Computed values

formula	symmetry	theory	remark	energy of mixing from PbSe and GeSe in the I4/mmm structure [meV/atom]
PbGeSe2	I4_1/amd, #141	r²SCAN	doubtful: it includes the strain energy of another functional's geometry	53.63
PbGe3Se4	I4/mmm, #139	LDA (VWN)	doubtful: it includes the strain energy of another functional's geometry	52.31